First-principles data

At the r2SCAN level, the (10-10) surface of Hf9W4Se [P63/mmc] shows a surface energy of 1.76 J/m2.

At the r2SCAN level, the (011) surface of orthorhombic YVFe11 [Imm2, #44] shows a surface energy of 2.09 J/m2.

At the r2SCAN level, the (0001) surface of hexagonal Hf2TaMn3 [P6_3/mmc, #194] shows a surface energy of 2.34 J/m2.

According to r2SCAN, the (20-21) surface of ZrTiAs2 [P63mc] has a surface energy of 1.25 J/m2.

According to r2SCAN+rVV10, the (01-15) surface of rhombohedral CaAu8Bi3 [R3m, #160] has a surface energy of 1.01 J/m2.

At the r2SCAN+rVV10 level, the (110) surface of tetragonal Ca3SnSe4 [P4/mmm, #123] shows a surface energy of 0.47 J/m2.

At the r2SCAN+U+rVV10 level, the (010) surface of monoclinic K2TiHF7 [P2_1/m, #11] shows a surface energy of 0.30 J/m2.

According to r2SCAN, the (011) surface of orthorhombic Ba2Pd2Sn [Fdd2, #43] has a surface energy of 0.71 J/m2.

According to r2SCAN, the (111) surface of monoclinic La5Pt2 [C2/c, #15] has a surface energy of 0.86 J/m2.

According to r2SCAN, the (101) surface of tetragonal LiTiPd6 [P4/mmm, #123] has a surface energy of 1.66 J/m2.

At the r2SCAN level, the (211) surface of tetragonal YAg4Al2 [I4/mmm, #139] shows a surface energy of 1.19 J/m2.

According to r2SCAN, the (111) surface of cubic ordered Hf0.5Zr0.5W2 [F-43m, #216] has a surface energy of 3.33 J/m2.

According to LDA, the (001) surface of orthorhombic Sr2SnBi2 [Cmc2_1, #36] has a surface energy of 0.45 J/m2.

According to r2SCAN, the (111) surface of tetragonal Ba2PdGa7 [P4mm, #99] has a surface energy of 0.82 J/m2.

According to r2SCAN, the (110) surface of Sc5SiSe4 [I4/m] has a surface energy of 0.73 J/m2.

At the r2SCAN level, the (131) surface of orthorhombic Ti3SiO [Cmcm, #63] shows a surface energy of 1.94 J/m2.

According to r2SCAN+rVV10, the (102) surface of tetragonal MgGa2SnN4 [I-42m, #121] has a surface energy of 2.08 J/m2.

At the r2SCAN level, the (111) surface of La2Zr2O7 [C2/m] shows a surface energy of 0.92 J/m2.

According to r2SCAN, the (010) surface of orthorhombic W3NiB3 [Cmcm, #63] (without spin polarization) has a surface energy of 3.54 J/m2.

At the r2SCAN+rVV10 level, the (310) surface of CuZr2S4 [Fd-3m] shows a surface energy of 0.96 J/m2.

At the r2SCAN level, the (11-21) surface of hexagonal LaAu2Al3 [P6/mmm, #191] shows a surface energy of 1.19 J/m2.

At the r2SCAN level, the (110) surface of wurtzite-derived magnesium germanium nitride (remark: may be polar) shows a surface energy of 2.10 J/m2.

At the r2SCAN level, the (210) surface of cubic MgHfIr2 [Fm-3m, #225] shows a surface energy of 2.57 J/m2.

According to r2SCAN, the (011) surface of Cu2GeTeS2 [Imm2] has a surface energy of 0.36 J/m2.